First-principles data

Compound	Symmetry	Case	Theory	Remark	Result
Co (cobalt metal)	Fm-3m	freestanding 2.2-nm-thick (111)-oriented thin film, 11-layer slab at 300 K, current in the [1-21] direction	RPBE on rescaled PBEsol geometries	not checked against measurements	ballistic conductance per unit width 34.3 G₀/nm; conductance per unit cross-section in the ballistic limit 1.18 ×10¹⁵ S/m²; (G_bal/A)/(G_bal/A)_bulk 0.738; σ/σ_bulk (same constant τ) 0.791; majority-spin fraction of the ballistic conductance 41 %
CoAl (cobalt monoaluminide)	Pm-3m	freestanding 1.2-nm-thick (110)-oriented thin film, slab of 6 atomic layers, ordered N adlayer (8.9 atoms/nm²) on the top surface, 300 K, transport along [1-10]	r2SCAN on rescaled PBEsol geometries	not checked against measurements	Sharvin conductance per unit width with EF shifted by -0.2 eV 6.42 G₀/nm; Sharvin conductance per unit width with EF shifted by -0.1 eV 6.14 G₀/nm; Sharvin conductance per unit width with EF shifted by +0.1 eV 4.97 G₀/nm; Sharvin conductance per unit width with EF shifted by +0.2 eV 6.69 G₀/nm
TaAs	I41md	free-standing 1.21 nm thick (100) film, 7 atomic layers, 300 K, current along [010]	PBEsol on rescaled r2SCAN geometries	not checked against measurements; functionals differ widely on its moments	ballistic conductance per unit width 3.45 G₀/nm; conductance per unit cross-section in the ballistic limit 0.223 ×10¹⁵ S/m²; (G_bal/A)/(G_bal/A)_bulk 5.51; σ/σ_bulk (same constant τ) 2.53
WC (tungsten monocarbide)	P-6m2	freestanding 0.43-nm-thick (0001)-oriented thin film, 3 atomic layers thick, W-terminated top and bottom, current in the [1-100] direction at 300 K	PBEsol + non-self-consistent spin-orbit coupling on rescaled r2SCAN geometries	not checked against measurements	ballistic conductance per unit width 3.85 G₀/nm; conductance per unit cross-section in the ballistic limit 0.704 ×10¹⁵ S/m²; (G_bal/A)/(G_bal/A)_bulk 2.36; σ/σ_bulk (same constant τ) 2.43